BaSr2SnO in P4/mmm; DFT (r2SCAN); enthalpy of formation: -1.65 eV/atom
CdAl$_2$Te$_2$Se$_2$ in No. 5; hybrid DFT (HSE06); mean distance between the aluminum site and the 4 closest atoms: 2.516 Å
InGa5Sb6 in P3m1; DFT (PBEsol); average volume per atom: 29.5 Å³ per atom
Cu2InAlOSe3 in P1; DFT (PBEsol) (remark: without LO-TO splitting); highest Γ-point phonon frequency: 643 cm-1
CdHgZn$_5$Te$_7$ in No. 160; Stillinger-Weber (force field); compression modulus: 50 GPa
Au$_2$In$_2$SeS$_3$ in No. 8; hybrid DFT (HSE06); average volume per atom: 27.7 Å³ per atom
YSF in No. 62; M08-SO; calculated lowest direct bandgap: 6.908 eV
HfPdGeSi in No. 31, lattice parameters set to TiPdGeSi values; HSE12; calculated band gap: 0.00 eV